Computed values

La5Ag3 (space group P63/mcm) by r2SCAN -> average QTAIM atomic volume of La 29.4 Å³, average QTAIM atomic volume of Ag 33.4 Å³
germanium ditelluride (space group I-42d) by r²SCAN+rVV10 -> average QTAIM atomic volume of Ge 20.4 Å³, average QTAIM atomic volume of Te 40.6 Å³
Zr2RhGe2 (space group C2/m) by r2SCAN -> average QTAIM atomic volume of Zr 15.3 Å³, average QTAIM atomic volume of Rh 19.3 Å³, average QTAIM atomic volume of Ge 19.4 Å³
Ba3CeRe2N8 (space group P-3m1) by r2SCAN -> average QTAIM atomic volume of Ba 25.0 Å³, average QTAIM atomic volume of Ce 16.1 Å³, average QTAIM atomic volume of Re 12.7 Å³, average QTAIM atomic volume of N 16.9 Å³
La6CoIrSn2 (space group C2/m) by r2SCAN -> average QTAIM atomic volume of La 26.7 Å³, average QTAIM atomic volume of Co 22.4 Å³, average QTAIM atomic volume of Ir 31.2 Å³, average QTAIM atomic volume of Sn 53.2 Å³
C22H28N6O8Zn (space group P-1) by r²SCAN+rVV10 -> average QTAIM atomic volume of N 12.9 Å³, average QTAIM atomic volume of H 4.6 Å³, average QTAIM atomic volume of Zn 9.1 Å³, average QTAIM atomic volume of C 8.9 Å³, average QTAIM atomic volume of O 17.5 Å³
C13H8BrI2NO (space group P-1) by r²SCAN+rVV10 -> average QTAIM atomic volume of C 10.0 Å³, average QTAIM atomic volume of H 6.1 Å³, average QTAIM atomic volume of O 17.3 Å³, average QTAIM atomic volume of N 14.2 Å³, average QTAIM atomic volume of I 46.1 Å³, average QTAIM atomic volume of Br 37.4 Å³
HfZrTiZn (space group P4mm) by r2SCAN -> average QTAIM atomic volume of Hf 22.5 Å³, average QTAIM atomic volume of Zr 19.6 Å³, average QTAIM atomic volume of Ti 14.2 Å³, average QTAIM atomic volume of Zn 20.4 Å³
Zr2O(AsO4)2 (space group Cmce) by r2SCAN -> average QTAIM atomic volume of Zr 10.0 Å³, average QTAIM atomic volume of As 7.8 Å³, average QTAIM atomic volume of O 16.2 Å³
MgNbFeIr (space group F-43m) by r2SCAN -> average QTAIM atomic volume of Mg 4.9 Å³, average QTAIM atomic volume of Nb 14.2 Å³, average QTAIM atomic volume of Fe 15.3 Å³, average QTAIM atomic volume of Ir 25.9 Å³
KInPaCl6 (space group P-31c) by r²SCAN+rVV10 -> average QTAIM atomic volume of K 21.8 Å³, average QTAIM atomic volume of In 32.1 Å³, average QTAIM atomic volume of Pa 19.7 Å³, average QTAIM atomic volume of Cl 36.1 Å³
Mn6Ge2N (space group P-4m2) by r2SCAN -> average QTAIM atomic volume of Mn 12.2 Å³, average QTAIM atomic volume of Ge 20.2 Å³, average QTAIM atomic volume of N 9.9 Å³
Y2RuSnSi (space group C2/m) by r2SCAN -> average QTAIM atomic volume of Y 16.5 Å³, average QTAIM atomic volume of Ru 23.4 Å³, average QTAIM atomic volume of Sn 34.5 Å³, average QTAIM atomic volume of Si 18.4 Å³
Pd5AlGe (space group P4/mmm) by r2SCAN -> average QTAIM atomic volume of Pd 17.4 Å³, average QTAIM atomic volume of Al 7.4 Å³, average QTAIM atomic volume of Ge 12.7 Å³
CsBa2BiO5 (space group Immm) by r2SCAN -> average QTAIM atomic volume of Cs 33.7 Å³, average QTAIM atomic volume of Ba 24.7 Å³, average QTAIM atomic volume of Bi 12.8 Å³, average QTAIM atomic volume of O 15.9 Å³
ScZr2Cu4Si4 (space group Immm) by r2SCAN -> average QTAIM atomic volume of Sc 11.3 Å³, average QTAIM atomic volume of Zr 13.8 Å³, average QTAIM atomic volume of Cu 13.4 Å³, average QTAIM atomic volume of Si 17.9 Å³